DFT results

When the third intermediate in the aqueous oxidation of the Ge-Si bond of GeH(OH)2-SiH3 (a cluster model of SiGe) by H2O2 with HCl (3 further explicit waters, etchant at 1 mol/L, its parts already together, multistep oxidation; at this point: with the bond broken and nothing in its place) is calculated with B3LYP-D4/C-PCM, the length of the Ge–Si bond to the leaving group is 5.225 Å.